Calculated properties

crystal; space group; case; functional; remark; substitution energy E_sub [eV]
Mn₂FeGaC; P2/m; point defect B_C, 1 in 6; DFT-PBEsol; doubtful: it relaxed to a cell whose proportions differ from the given one's by over 8%; 0.63
ScTl₂BiS₄; P2/m; point defect Cd_Bi, 1 in 4; DFT-HSE06; doubtful: it includes the strain energy of another functional's geometry; 0.49